CuV$_{3}$O$_{8}$ (C2/m), +1% biaxial strain in the (010) plane, other dimensions held by r²SCAN => mean distance to the nearest neighbour 1.735 Å, shortest distance from Cu to its first shell of neighbours 1.891 Å, longest distance from Cu to its first shell of neighbours 1.891 Å
NbPdAg (I4mm), on the lattice of ZrPdAg by r²SCAN => mean distance to the nearest neighbour 2.847 Å, mean distance from the Nb site to its 10 nearest neighbours 2.889 Å
orthorhombic PdSn, +1.5% uniaxial strain along [100], other dimensions held by r²SCAN => mean distance to the nearest neighbour 2.679 Å, shortest distance from Sn to its first shell of neighbours 2.679 Å, longest distance from Sn to its first shell of neighbours 2.828 Å
CaMgTi$_{4}$O$_{10}$ (Amm2), +1% uniaxial strain along [001], other dimensions held by HSE06 => mean distance to the nearest neighbour 1.835 Å, shortest distance from O to its first shell of neighbours 1.653 Å, longest distance from O to its first shell of neighbours 2.149 Å
C$_{10}$H$_{8}$N$_{6}$ (P2$_{1}$/c), +1.12% shear strain between [100] and [010] by HSE06+D3 => mean distance to the nearest neighbour 1.158 Å, shortest distance from C to its first shell of neighbours 1.076 Å, longest distance from C to its first shell of neighbours 1.445 Å
AgCNS (C2/c), +4.5% shear strain between [100] and [010] by r²SCAN => mean distance to the nearest neighbour 1.525 Å, shortest distance from Ag to its first shell of neighbours 2.109 Å, longest distance from Ag to its first shell of neighbours 2.135 Å
L10 CoPt (P4/mmm), -2.25% biaxial strain in the (001) plane, other dimensions held by GGA-PBEsol => mean distance to the nearest neighbour 2.594 Å, shortest distance from Pt to its first shell of neighbours 2.594 Å, longest distance from Pt to its first shell of neighbours 2.595 Å
ScCo (Cmcm), on the lattice of YCo by r²SCAN => mean distance to the nearest neighbour 2.531 Å, mean distance from the Sc site to its 7 nearest neighbours 2.940 Å
LuFe2CoC (P4/mmm), on the lattice of ScFe2CoC by r²SCAN => mean distance to the nearest neighbour 2.094 Å, mean distance from the Lu site to its 12 nearest neighbours 2.741 Å
Ga5AlP2As4 (Pmm2), +1.8% shear strain between [010] and [001] by r²SCAN => mean distance to the nearest neighbour 2.406 Å, shortest distance from Ga to its first shell of neighbours 2.376 Å, longest distance from Ga to its first shell of neighbours 2.456 Å
delafossite CuAlO2 (R-3m), +3% uniaxial strain along [1-100], other dimensions held by HSE06 => mean distance to the nearest neighbour 1.881 Å, shortest distance from O to its first shell of neighbours 1.871 Å, longest distance from O to its first shell of neighbours 1.950 Å
SrNiMnGe$_{2}$ (I-4m2), on the lattice of SrPdMnGe2 by GGA-PBEsol => mean distance to the nearest neighbour 2.613 Å, mean distance from the Ni site to its 4 nearest neighbours 2.431 Å